Simulation summary

bare (100) face of TiN, surface Ti atom (bonded to 5 N, and to C of the adsorbate; 0.2 Å above the adsorbate-free surface's top heavy atom) beside the adsorbed product of the step InMe3 → InMe2* + Me*, coverage = 0.86/nm2 by r2SCAN ΔSCF on r2SCAN+rVV10 geometries (remark: its lab check passed, but had no case like this; the product may have lower forms) => Ti 2p3/2 relative binding energy (substrate line set to zero) 0.43 eV, initial-state contribution to the substrate-referenced titanium 2p3/2 binding-energy shift 0.36 eV, Ti 2p3/2 core-level shift from the substrate line (final-state part only) 0.07 eV
bare Mo(110), Ti atom (in C4H12N2Ti; bonded to 2 N, and to 2 Mo of the surface) of the adsorbed product of the step Ti(NMe2)3* → Ti(NMe2)2* + NMe2* (earlier: Ti(NMe2)4 dissociates at its bond to NMe2), coverage 0.89 per nm² by r2SCAN ΔSCF on r2SCAN+rVV10 geometries (remark: not checked against measurements; the product may have lower forms; less sure for a transition metal in a compound) => core-level Ti 2p3/2 binding-energy shift (relative to Ti bonded to 4 N in gaseous Ti(NMe2)4, after adding the adsorbate-free surface's work function) -2.18 eV, initial-state part of the Ti 2p3/2 shift (relative to Ti bonded to 4 N in gaseous Ti(NMe2)4, after adding the adsorbate-free surface's work function) 1.24 eV, final-state (screening) part of the Ti 2p3/2 shift (relative to Ti bonded to 4 N in gaseous Ti(NMe2)4, after adding the adsorbate-free surface's work function) -3.42 eV
clean (001)-oriented C54 TiSi$_{2}$ surface, surface Ti atom (bonded to 7 Si, and to N of the adsorbate; 0.3 Å above the adsorbate-free surface's top heavy atom) beside intact adsorbed W(NtBu)2(NMe2)2, coverage = 0.64/nm2 by PBEsol ΔSCF on r2SCAN+rVV10 geometries (remark: its lab check passed, but had no case like this; the thin slab distorts; the surface is metastable, as it has a lower form; partly dissociated, with a bond stretched by over 18%; a bond of the surface opens) => Ti 2p3/2 relative binding energy (substrate line set to zero) 0.73 eV
hydroxylated monoclinic ZrO$_{2}$($\bar{1}$11) surface (4.5 bridging OH/nm²), Ti atom (bonded to 4 Cl, and to 2 O of the surface) of intact adsorbed TiCl4, coverage = 0.75/nm2 by PBEsol ΔSCF on r2SCAN+rVV10 geometries (remark: not checked against measurements; a bond of the surface opens; less sure, as electrons probably drifted into a level that the hole pulls down; less sure for a transition metal in a compound) => Ti 2p3/2 CLS relative to Ti coordinated to 4 Cl in an isolated TiCl$_{4}$ molecule -2.22 eV
bare anatase TiO2(101), surface Ti atom (bonded to 5 O, and to Cl of the adsorbate; 0.8 Å below the adsorbate-free surface's top heavy atom) beside reacted SiH2Cl2 (split into ClH2Si (on O and Ti) and Cl (on Ti)), coverage 0.86 per nm² by r2SCAN ΔSCF on r2SCAN+rVV10 geometries (remark: its lab check passed, but had no case like this; other products may be lower; less sure for a transition metal in a compound) => Ti 2p3/2 relative binding energy (substrate line set to zero) -0.10 eV, initial-state contribution to the substrate-referenced titanium 2p3/2 binding-energy shift -0.28 eV, Ti 2p3/2 core-level shift from the substrate line (final-state part only) 0.18 eV
amorphous SiO$_{2}$ with 4.1 OH groups/nm², Ti atom (in a molecule with no bond to the surface; bonded to 4 Br) of intact adsorbed TiBr4, coverage = 0.69/nm2 by PBEsol ΔSCF on r2SCAN+rVV10 geometries (remark: not checked against measurements; one small patch, and a learned potential made the glass; the surface is metastable, as it has a lower form; less sure for a transition metal in a compound) => Ti 2p3/2 CLS relative to Ti coordinated to 4 Br in an isolated TiBr$_{4}$ molecule -0.70 eV